Computed values

[DD-RSH-CAM] Ba2CPNI2 (space group Cm): median optical transition energy E_med = 8.097 eV
[r2SCAN+D3(BJ)] HgCdO2 (space group P2_1/c), 2 + 2 superlattice: median optical transition energy E_med = 4.943 eV
[CAM-B3LYP] K6OSe2 (space group P-3m1): median optical transition energy E_med = 9.809 eV
[HSE06+BSE] MgSrPF (space group P4/nmm): median optical transition energy E_med = 4.957 eV
[PBEsol] Ga2S2Te (space group I4_1md): median optical transition energy E_med = 4.944 eV
[HSE06] Rb6TeSe5 (space group P31m): median optical transition energy E_med = 6.972 eV
[r²SCAN] chalcopyrite CuBS2: median optical transition energy E_med = 5.934 eV
[HSE06] LaKF4 (space group P4/mmm): median optical transition energy E_med = 15.66 eV
[r²SCAN] VGa2PO8 (space group P-4), 2 + 2 superlattice: median optical transition energy E_med = 8.636 eV
[M06] NbBiO4 (space group Cmc2_1): median optical transition energy E_med = 8.021 eV
[HSEsol] ZnMg2As2 (space group P3m1): median optical transition energy E_med = 4.133 eV
[HSE06] zinc-blende BP (space group F-43m): median optical transition energy E_med = 7.220 eV, harmonic mean of the directional hole effective masses = 0.270 mₑ